Crystal & Space group & System & Theory & Ionization energy [eV] \\
\hline
Zn$_{2}$MgO$_{3}$ & P$\bar{3}$m1 & (11$\bar{2}$0) surface, film thickness 6.0 Å & r2SCAN meta-GGA & 5.10 \\